Calculated properties

| Formula | Symmetry | Case | Functional | Result | expt. |
|---|---|---|---|---|---|
| phenakite-type lithium selenate | - | temperature: 300, mass of: Se, mass: 21.0 | Boltzmann equation in r2SCAN, with Se's mass set to 21 | average lattice thermal conductivity at room temperature (BTE, r2SCAN) with the atomic mass of one element changed 4.12 W/(m·K); largest principal value of the r2SCAN BTE lattice thermal conductivity tensor at room temperature with the mass of one element artificially altered 5.51 W/(m·K); lowest directional κL at room temperature (r2SCAN, phonon BTE, mass of one element altered) 3.42 W/(m·K); ratio of maximum to minimum directional lattice thermal conductivity at room temperature from the Boltzmann transport equation with r2SCAN and an altered atomic mass for one element 1.61; r2SCAN BTE isotope-pure κph at room temperature, averaged over directions, with one element assigned a different mass 4.14 W/(m·K); average phonon linewidth-to-frequency ratio at room temperature from the r2SCAN Boltzmann transport equation with the mass of one element modified 2.0 % | - |
| LiCa2IO6 | R-3 | - | DFT (r2SCAN) | cell volume per atom 11.6 Å³/atom | - |
| boron nitride (BN) | P6_3/mmc | - | hybrid DFT (HSE06) | calculated band-gap energy 5.55 eV | band gap = 6.4 eV (hexagonal, approximate) |
| baddeleyite-type NbON | P21/c | - | DFT (r2SCAN) | crystallographic density Dx 6.35 g cm⁻³; ΔE vs. competing phases -68 meV/atom; cohesive energy 6.68 eV per atom | - |
| Lu4Os | I4/mmm | - | DFT (PBEsol) | crystallographic density Dx 12.32 g cm⁻³; Fermi-level density of states 0.86 per eV per atom | - |
| Pt4Ag4Cd | I4/mmm | - | isotropic Eliashberg theory in PBEsol | superconducting critical temperature Tc from the isotropic Eliashberg equations 0.0 K | - |
| double perovskite K2LiScF6 | - | temperature: 300 | Boltzmann equation in r2SCAN | average lattice thermal conductivity at room temperature (r2SCAN) 1.9 W/(m·K) | - |
| Ca2ScNbO6 | R3 | - | hybrid DFT (HSE06) | calculated band-gap energy 5.19 eV | - |